Calculated properties

[harmonic phonons in HSE06 (as a correction to r2SCAN's)] weberite-type La3O7Ta: lowest optical phonon at Γ (negative if imaginary) by HSE06 = -52 cm⁻¹, highest phonon at Γ without the LO shift by HSE06 = 861 cm⁻¹, lowest phonon among the waves that double the cell (negative if imaginary) by HSE06 = -61 cm⁻¹, most imaginary phonon (negative, or 0 if there is none) by HSE06 = -61 cm⁻¹, top of the phonon spectrum by HSE06 = 861 cm⁻¹